crystal	symmetry	case	theory	remark	result
zinc-blende InAs	-	Nb-on-In substitution (Nb(In)), with the pure elements as reservoirs	rev-vdW-DF2 with HSE06 band edges	not checked against measurements	formation energy ΔEf with the Fermi level at the center of the bandgap 1.06 eV; stable charge state q at midgap EF 2 e
orthorhombic GeAsSe	Pnna	S-on-Se substitution (S(Se)), with the pure elements as reservoirs	r2SCAN+rVV10 with HSE06 band edges	not checked against measurements	formation energy ΔEf with the Fermi level at the center of the bandgap -0.14 eV; stable charge state q at midgap EF 0.00 e
ferroelectric LiTaO3	R3c	Zr on Ta's site, with the pure elements as reservoirs	rev-vdW-DF2 with HSE06 band edges	not checked against measurements	formation energy ΔEf with the Fermi level at the center of the bandgap -0.11 eV; stable charge state q at midgap EF -1 e
tetragonal GeSi3	P-4m2	Sb-on-Ge substitution (Sb(Ge)), an ordered alloy, with the pure elements as reservoirs	r2SCAN with HSE06 band edges	not checked against measurements	formation energy ΔEf with the Fermi level at the center of the bandgap 0.66 eV; stable charge state q at midgap EF 1 e
orthorhombic Si2ON2	Cmc2_1	K-on-Si substitution (K(Si)), with the pure elements as reservoirs	rev-vdW-DF2 with HSE06 band edges	not converged with the cell's size; not checked against measurements	formation energy ΔEf with the Fermi level at the center of the bandgap 7.70 eV; stable charge state q at midgap EF -2 e
monoclinic ZrO2	-	interstitial Ti (Ti(i)), with the pure elements as reservoirs	HSE06 hybrid DFT	a lower state may be missing; a hybrid suits this metal reservoir poorly; not checked against measurements	formation energy ΔEf with the Fermi level at the center of the bandgap -1.19 eV; stable charge state q at midgap EF 3 e; ΔEf(q = +4) with the Fermi energy at the VBM -11.63 eV; ΔEf(q = +3) with the Fermi energy at the VBM -9.09 eV; ΔEf(q = +2) with the Fermi energy at the VBM -5.86 eV; ΔEf(q = +1) with the Fermi energy at the VBM -1.76 eV
diamond (C)	-	interstitial Ru (Ru(i)), with the pure elements as reservoirs	r2SCAN with HSE06 band edges	a lower state may be missing; not converged with the cell's size; not checked against measurements	formation energy ΔEf with the Fermi level at the center of the bandgap 19.88 eV; stable charge state q at midgap EF 0.00 e
zinc-blende GaSb	F-43m	interstitial Zn (Zn(i)), with the pure elements as reservoirs	HSE06 hybrid DFT	an unsure finite-size correction; a lower state may be missing; not checked against measurements	formation energy ΔEf with the Fermi level at the center of the bandgap 2.04 eV; stable charge state q at midgap EF 1 e; ΔEf(q = +1) with the Fermi energy at the VBM 1.60 eV; ΔEf(q = 0) with the Fermi energy at the VBM 2.05 eV
trigonal YOF	-	interstitial Ta (Ta(i)), with the pure elements as reservoirs	rev-vdW-DF2 with HSE06 band edges	a lower state may be missing; not checked against measurements	formation energy ΔEf with the Fermi level at the center of the bandgap 4.50 eV; stable charge state q at midgap EF 2 e
cubic Y2O3	-	Pd-on-Y substitution (Pd(Y)), on the 8a site with 6 O neighbours at a mean 2.28 Å, with the pure elements as reservoirs	r2SCAN with HSE06 band edges	not checked against measurements	formation energy ΔEf with the Fermi level at the center of the bandgap 9.36 eV; stable charge state q at midgap EF -1 e
tetragonal BaTiO3	P4mm	Fe-on-Ti substitution (Fe(Ti)), with the pure elements as reservoirs	rev-vdW-DF2 with HSE06 band edges	the perfect host is probably unstable at 0 K; not checked against measurements	formation energy ΔEf with the Fermi level at the center of the bandgap 6.23 eV; stable charge state q at midgap EF -1 e
B-Ta2O5	C2/c	P on O's site, on the 8f site with 2 Ta neighbours at a mean 1.92 Å, with the pure elements as reservoirs	r2SCAN with HSE06 band edges	a lower state may be missing; an unsure finite-size correction; not checked against measurements	formation energy ΔEf with the Fermi level at the center of the bandgap 1.50 eV; stable charge state q at midgap EF 7 e
1T-HfS2	-	B-on-Hf substitution (B(Hf)), with the pure elements as reservoirs	r2SCAN+rVV10 with HSE06 band edges	not checked against measurements	formation energy ΔEf with the Fermi level at the center of the bandgap 5.87 eV; stable charge state q at midgap EF -1 e
hexagonal GaN	-	Er-on-Ga substitution (Er(Ga)), with the pure elements as reservoirs	rev-vdW-DF2 with HSE06 band edges	the guest's 4f shell is frozen; not checked against measurements	formation energy ΔEf with the Fermi level at the center of the bandgap -0.84 eV; stable charge state q at midgap EF 0.00 e
2H-WSe2	-	interstitial Al (Al(i)), with the pure elements as reservoirs	r2SCAN+rVV10 with HSE06 band edges	a lower state may be missing; not checked against measurements	formation energy ΔEf with the Fermi level at the center of the bandgap 2.38 eV; stable charge state q at midgap EF 1 e
beta-Si3N4	-	interstitial Ar (Ar(i)), with the pure elements as reservoirs	HSE06 hybrid DFT	a lower state may be missing; not checked against measurements	formation energy ΔEf with the Fermi level at the center of the bandgap 3.66 eV; stable charge state q at midgap EF 0.00 e; ΔEf(q = 0) with the Fermi energy at the VBM 3.66 eV
monoclinic HfO2	-	Pb-on-Hf substitution (Pb(Hf)), with the pure elements as reservoirs	r2SCAN with HSE06 band edges	not checked against measurements	formation energy ΔEf with the Fermi level at the center of the bandgap 8.98 eV; stable charge state q at midgap EF 0.00 e
HfZrO4	P21	Zn on Hf's site, an ordered alloy, with the pure elements as reservoirs	rev-vdW-DF2 with HSE06 band edges	not checked against measurements	formation energy ΔEf with the Fermi level at the center of the bandgap 6.88 eV; stable charge state q at midgap EF -2 e
MgAl2O4 spinel	Fd-3m	Ge on Al's site, with the pure elements as reservoirs	rev-vdW-DF2 with HSE06 band edges	not checked against measurements	formation energy ΔEf with the Fermi level at the center of the bandgap 4.26 eV; stable charge state q at midgap EF 1 e
monoclinic As2Se3	-	B-on-As substitution (B(As)), on the 4e site with 3 Se neighbours at a mean 2.42 Å, with the pure elements as reservoirs	r2SCAN+rVV10 with HSE06 band edges	not checked against measurements	formation energy ΔEf with the Fermi level at the center of the bandgap 0.65 eV; stable charge state q at midgap EF 0.00 e
zinc-blende GeSi	F-43m	Nb-on-Ge substitution (Nb(Ge)), with the pure elements as reservoirs	rev-vdW-DF2 with HSE06 band edges	not checked against measurements	formation energy ΔEf with the Fermi level at the center of the bandgap 3.09 eV; stable charge state q at midgap EF -1 e
sphalerite ZnSe	-	interstitial Cu (Cu(i)), with the pure elements as reservoirs	r2SCAN with HSE06 band edges	a lower state may be missing; not checked against measurements	formation energy ΔEf with the Fermi level at the center of the bandgap 1.33 eV; stable charge state q at midgap EF 1 e
monoclinic InAl7N8	Cm	interstitial Ti (Ti(i)), an ordered alloy, with the pure elements as reservoirs	rev-vdW-DF2 with HSE06 band edges	a lower state may be missing; an unsure finite-size correction; not checked against measurements	formation energy ΔEf with the Fermi level at the center of the bandgap 3.91 eV; stable charge state q at midgap EF 3 e
rhombohedral ZnInGaO4	R3m	B-on-O substitution (B(O)), on the 3a site with 3 Ga neighbours at a mean 1.91 Å, with the pure elements as reservoirs	r2SCAN with HSE06 band edges	a lower state may be missing; not checked against measurements	formation energy ΔEf with the Fermi level at the center of the bandgap 1.94 eV; stable charge state q at midgap EF 3 e
low quartz (SiO2)	-	Gd-on-Si substitution (Gd(Si)), with the pure elements as reservoirs	HSE06 hybrid DFT	the guest's 4f shell is frozen; not checked against measurements	formation energy ΔEf with the Fermi level at the center of the bandgap 1.43 eV; stable charge state q at midgap EF -1 e; ΔEf(q = +3) with the Fermi energy at the VBM 1.06 eV; ΔEf(q = +1) with the Fermi energy at the VBM 1.88 eV; ΔEf(q = -1) with the Fermi energy at the VBM 5.34 eV
ceria (CeO2)	Fm-3m	W-on-Ce substitution (W(Ce)), with the pure elements as reservoirs	HSE06 hybrid DFT	a hybrid suits this metal reservoir poorly; not checked against measurements	formation energy ΔEf with the Fermi level at the center of the bandgap 3.44 eV; stable charge state q at midgap EF 2 e; ΔEf(q = +2) with the Fermi energy at the VBM -0.19 eV; ΔEf(q = +1) with the Fermi energy at the VBM 2.86 eV
wurtzite InN	-	F-on-N substitution (F(N)), with the pure elements as reservoirs	HSE06 hybrid DFT	an unsure finite-size correction; not checked against measurements	formation energy ΔEf with the Fermi level at the center of the bandgap -4.68 eV; stable charge state q at midgap EF 2 e; ΔEf(q = +2) with the Fermi energy at the VBM -5.36 eV
α-Ga2O3	R-3c	interstitial Zn, with the pure elements as reservoirs	rev-vdW-DF2 with HSE06 band edges	a lower state may be missing; not checked against measurements	formation energy ΔEf with the Fermi level at the center of the bandgap 0.88 eV; stable charge state q at midgap EF 2 e
monoclinic ScAl7N8	Cm	interstitial Na (Na(i)), an ordered alloy, with the pure elements as reservoirs	HSE06 hybrid DFT	a lower state may be missing; not checked against measurements	formation energy ΔEf with the Fermi level at the center of the bandgap 3.45 eV; stable charge state q at midgap EF 1 e; ΔEf(q = +1) with the Fermi energy at the VBM 0.76 eV; ΔEf(q = 0) with the Fermi energy at the VBM 5.77 eV
yttrium aluminum garnet (Y3Al5O12)	-	interstitial Cu (Cu(i)), with the pure elements as reservoirs	HSE06 hybrid DFT	a lower state may be missing; not checked against measurements	formation energy ΔEf with the Fermi level at the center of the bandgap 3.70 eV; stable charge state q at midgap EF 1 e; ΔEf(q = +3) with the Fermi energy at the VBM -1.75 eV; ΔEf(q = +2) with the Fermi energy at the VBM -1.54 eV; ΔEf(q = +1) with the Fermi energy at the VBM 0.55 eV
hafnon (HfSiO4)	-	Ge-on-Si substitution (Ge(Si)), with the pure elements as reservoirs	r2SCAN with HSE06 band edges	not checked against measurements	formation energy ΔEf with the Fermi level at the center of the bandgap 4.02 eV; stable charge state q at midgap EF 0.00 e
zinc-blende AlP	F-43m	Y-on-Al substitution (Y(Al)), with the pure elements as reservoirs	HSE06 hybrid DFT	a hybrid suits this metal reservoir poorly; not checked against measurements	formation energy ΔEf with the Fermi level at the center of the bandgap 0.06 eV; stable charge state q at midgap EF 0.00 e; ΔEf(q = 0) with the Fermi energy at the VBM 0.06 eV